DFT results

At the B2GP-PLYP-D3(BJ)//ωB97X-D3(BJ) level, the OH⁻ + AsO(OH) fragmentation channel in DEA to gaseous AsO(OH)2 (remark: not checked against measurements) shows a thermodynamic threshold (T = 0 K) of -0.36 eV. According to RPBE, carborundum (SiC) (space group F-43m) (in shear on (111) along [1-10], other stresses relaxed) (remark: not checked against measurements) has a critical engineering shear strain at the stress peak of 35 %. According to r²SCAN on r²SCAN+rVV10 geometries, a C atom (in CHO2; bonded to H and 2 O) of reacted HCOOH (split into CHO2 (on Ta) and H (on N)) on clean c-TaN(100) with a distorted structure (coverage 0.65 per nm²) (remark: the thin slab distorts; the surface is metastable, as it has a lower form; other products may be lower) has an atoms-in-molecules (AIM) charge on C in the ground state of 1.65 e, a net Bader charge of the core-ionized carbon atom, core-hole charge included of 0.36 e and a Bader electrons gained by the adsorbate upon core-hole creation (overestimates the charge transfer) of 1.06. At the r²SCAN + T-matrix level, Ta at the B position in c-boron nitride (neutral, 2 unpaired electrons) (remark: not checked against measurements; leaves out scattering by the defect's spin or reorientation) shows a resonance frequency for phonon scattering of 2.9 THz. According to LAK ΔSCF on r²SCAN geometries, an O atom (bonded to 1 Al at 1.81 Å and 3 W at 2.03 to 2.15 Å; 3.0 Å from the defect's centre; 1.1 Å outside the electrode's outer plane) at Cl on O's site (1.8 Å into the amorphous Al2O3 from the electrode's outer plane) in a stack of W(110)/a-Al2O3/W(110) stack with 6.2 extra O atoms per nm² (remark: atoms' shifts narrowly missed their lab check; one small model of the interface; the stack has a lower, rebuilt form; includes a wider rearrangement of the stack; atoms move off their sites; the shift's zero is unsure by a few tenths of an eV) has an O 1s CLS vs. the mean BE 3–5.5 Å from the metal in defect-free a-Al2O3 of -0.66 eV. At the rev-vdW-DF2 level, the formation of 2 carbon adatoms from surface-bound C2 on the Si-terminated (10-12) facet of NbSi2 (remark: not checked against measurements) shows a reaction energy for separately adsorbed reactants and products of 0.29 eV. According to CCSD(T)//ωB97X-D3(BJ), the gas-phase electron-impact dissociative ionization SbFCl + e⁻ → F⁺ + SbCl + 2e⁻ (remark: not checked against measurements) has a thermodynamic threshold (T = 0 K) of 21.68 eV. At the r²SCAN+rVV10 level, a full inhibitor layer of acetylacetone (enol) (bound by Hacac + OH* → C5H7O2* + H2O) on amorphous Al2O3 with 7.2 OH per nm² (1.11 nm² cell, 3.6 molecules per nm²) (remark: one patch of a glass that a learned potential made; the slab has a lower form) shows a mean d(O-Al) of the bonds to the surface of 1.92 Å, a mean net Bader charge of the largest adsorbed fragment per molecule of -0.90 e and a change in the cell's dipole moment from the uninhibited surface (positive if its positive end points outward) of 1.11 e Å. At the HSE06 hybrid DFT level, oxygen interstitial (O_i) in a-In-Ga-Zn-O with In:Ga:Zn = 4:2:3 (at a site where it rests at charge 0 as a peroxide ion, with O bonded to In at 2.12 Å, In at 2.20 Å, In at 2.55 Å, and O bonded to Zn at 1.94 Å, In at 2.18 Å, Ga at 2.23 Å, Fermi level at the conduction band minimum, against ½O2) (remark: a learned potential made the glass; not checked against measurements, and a related check on crystals missed; a single hole may be bound too weakly; one site in one model; includes a lasting rearrangement of the glass) shows an E_form, charge state -1 of 0.49 eV. According to RPBE + defect scattering theory, off-center Cl on the Zr site in AlZr3 (space group Pm-3m) (remark: not checked against measurements) has a residual resistivity per atomic percent in the dilute limit of 40.0 μΩ cm per at.%. At the HSE06 ΔSCF on r²SCAN+rVV10 geometries level, an N atom (bonded to 2 C and Al; accepting an H bond from O; one of 2 alike) of intact adsorbed Al(NMe2)3 on α-cristobalite SiO2(101) surface with 4.9 single silanol groups per nm² (coverage 0.61 per nm²) (remark: not checked against measurements; at best metastable, as a reacted form is lower) shows a N 1s core-level shift (CLS) with respect to nitrogen bonded to 2 C and one Al in the free tris(dimethylamido)aluminium molecule of 0.14 eV. According to r2SCAN meta-GGA, Sc-substituted polar orthorhombic ZrO2 with Sc on 6.25% of cation sites and 1.56% of the O sites vacant to compensate it ((111) film at -1% biaxial strain, one quasi-random Zr30Sc2O63 cell, uniform polarization reversal through the tetragonal structure) (remark: not checked against measurements; probably an upper bound) has an activation barrier for ferroelectric switching of 28.4 meV per formula unit. According to rev-vdW-DF2, CH3C(CH2)CH3(ad) → CH3C(CH)CH3(ad) + H(ad) on β-Mo2N(001) (Mo/N-terminated) (remark: not checked against measurements) has a reaction energy for separately adsorbed reactants and products of -0.05 eV. According to GGA-PBEsol, substitutional Co on Al sites at the Σ3 (112)[1-10] STGB in CsCl-structured NiAl (4.98 solute atoms per nm²) (remark: the solute changed the boundary's structure; the functionals differ on the solute's moment) has a Co impurity moment of 0.35 Bohr magnetons. At the HSE06 hybrid DFT level, V_O near the a-Al2O3/a-SiO2 interface (2.1 Å into the amorphous Al2O3 from interface 2, at a site bonded to 3 Al) (remark: one site in one model) shows a total spin magnetisation in charge state -1 of 1 Bohr magnetons, a closest Al–Al distance across the vacancy at charge -1 of 2.56 Å and a maximum on-site spin moment from Hirshfeld partitioning, on Al, charge state -1 of 0.27 Bohr magnetons. At the r2SCAN meta-GGA level, an O atom (bonded to 2 In, 1 Ga and 1 Zn; 3.91 Å from the defect) at interstitial H (charge +1; as a hydroxyl; nearest metals Zn at 2.3 Å, Zn at 2.4 Å, In at 2.5 Å, Ga at 2.7 Å and Ga at 3.4 Å) in amorphous InGaZnO4 with a low mass density of 5.53 g cm⁻³ (remark: such values missed their lab check; a learned potential made the glass) shows a NQCC C_Q for ¹⁷O of 3.42 MHz and an asymmetry parameter η of the electric field gradient tensor of 0.73. At the optB88-vdW//r²SCAN+rVV10 level, the reaction C5H7O2* + H* → Hacac at a full inhibitor layer of acetylacetone (enol) (bound by Hacac + OH* → C5H7O2* + H2O; 2.0 per nm²) on amorphous TiO2 with 4.1 OH per nm² (1.46 nm² cell) (remark: r2SCAN+rVV10 missed its lab check on layers' densities and losses; one patch of a glass that a learned potential made) shows an energy of reaction to the adsorbed products of 0.20 eV, an energy of reaction to the separated products of 1.81 eV and an energy required to desorb the gaseous product of 1.61 eV. According to GGA-PBEsol, an isolated Rh adatom on 1 ML pseudomorphic Ru/Rh(111) (remark: not checked against measurements; the added element's arrangement is assumed) has an E_d (hopping, easiest direction) of 0.376 eV. According to B2GP-PLYP-D3(BJ)//ωB97X-D3(BJ), the gas-phase dissociation SbH2(vinyl) → SbH(vinyl) + H (remark: not checked against measurements) has a D_0 of 2.65 eV. According to ωB97M-V//ωB97X-D3(BJ), gaseous SeCl(SMe) (name: chloro(methanethiolato)selenium) has a Se(4p) character of the attached electron's orbital at the anion's equilibrium geometry of 62 %, a S(3p) character of the attached electron's orbital at the anion's equilibrium geometry of 20 %, a Cl(3p) character of the attached electron's orbital at the anion's equilibrium geometry of 14 % and an excess-electron orbital RMS radius (optimised anion) of 2.0 Å. According to ωB97M-V/SMD//B3LYP-D4 with no outer waters, aqueous [Mn(NH3)3(H2O)3]³⁺ (octahedral, quintet) has a lowest Wiberg bond order from Mn to ammonia of 0.40, a highest Wiberg bond order from Mn to ammonia of 0.42, a lowest Mn–O(H2O) WBI of 0.17 and a maximum Mn–OH₂ Wiberg bond index of 0.27. According to harmonic transition-state theory on r²SCAN+rVV10//rev-vdW-DF2, the step in which adsorbed CH3CH2C(O)CHCCC and adsorbed O react to give adsorbed CH3CHC(O)CHCCC and adsorbed OH on Ir(211) (remark: the same calculation in rev-vdW-DF2 missed its lab check on barriers) has a log10(k_f/s⁻¹) at 200 °C, per site at unit coverages of -2.6, a log10(k_f/s⁻¹) at 300 °C, per site at unit coverages of 0.0, a log10(k_f/s⁻¹) at 400 °C, per site at unit coverages of 1.9 and a log10 of the reverse rate coefficient in s⁻¹ per surface site at 300 °C, for unit coverages of the reacting species of -2.9. According to transition-state theory on ωB97M(2)//PBE0-D3(BJ), the gas-phase reaction TiCp(NMe2)3 + NH3 → Ti(NH2)(NMe2)3 + CpH (remark: not checked against measurements; the barrier from the reactants' complex may be much higher) has a log10 k_eff (s⁻¹) per molecule at 100 Pa co-reactant pressure and 200 °C of -12.6, a log10 k_eff (s⁻¹) per molecule at 100 Pa co-reactant pressure and 300 °C of -9.9 and a log10 k_eff (s⁻¹) per molecule at 100 Pa co-reactant pressure and 400 °C of -8.0. At the CCSD(T)//ωB97X-D3(BJ) level, the loss of F⁻ from Si(SiH3)F3 on gas-phase electron attachment to leave neutral Si(SiH3)F2 (remark: not checked against measurements) shows a thermodynamic threshold (T = 0 K) of 3.56 eV.